Computed values

- low-density amorphous InGaZnO$_{4}$ (5.24 g/cm³) with one O atom replaced by Cl, E$_{F}$ = E$_{C}$, with ½Cl$_{2}$ and ½O$_{2}$ as reference states: HISS (remark: a learned potential made the glass; not checked against measurements) std. dev. of formation energy over sites, q = +1 0.34 eV